formula & space group & theory & remark & mean electron mass [m_e] \\
\hline
orthorhombic GaBNAs & Amm2 & r²SCAN+D3(BJ) & - & 0.58 \\
cubic GaPdHfLi & F-43m & TPSS & - & 1.03 \\
triclinic ordered InAl0.5Ga0.5Se3 & P1 & DFT (r2SCAN) & - & 0.19 \\
GaAsS4 & I-4 & TASK & - & 0.96 \\
ZrGe2O6 & P-31m & OFR2 & doubtful & 0.85 \\
tetragonal GaPt2Ti2Sb & I-42d & DFT (r2SCAN) & doubtful & 0.65 \\
orthorhombic WAlN3 & Ama2 & DFT (PBEsol) & - & 0.89 \\
tetragonal ZnBeS2 & P-4m2 & DFT (LDA) & - & 0.40 \\
triclinic AuPbSnBr7 & P1 & r²SCAN-L & doubtful & 1.27 \\
monoclinic Mg2Cd4Se3STe2 & C2 & DFT (PBEsol) & - & 0.11 \\
Ag2ZnSnS2Se2 & Fmm2 & DFT (r2SCAN) & doubtful: the gap is so narrow that the bands may be inverted & 0.08 \\
monoclinic ordered Al0.5In0.5VO4 & C2/m & MGGAC & doubtful & 5.54 \\
rhombohedral ordered YSc0.5Ga0.5N2 & R3m & DFT (PBEsol) & - & 0.29 \\
K4PdPtH4 & Cmmm & optB88-vdW & - & 0.34 \\
hexagonal CaBaOS & P63mc & PBEsol+U & - & 0.36 \\
trigonal Sn2CaTe3 & P-3m1 & MS0 & - & 0.18 \\